α-SnO (P4/nmm), two-dimensional structure, 2 layers / rev-vdW-DF2 / electron affinity: 3.55 eV [observed: SnO (P4/nmm): electron affinity = 3.8 eV (printed film about 4 nm thick, UPS)]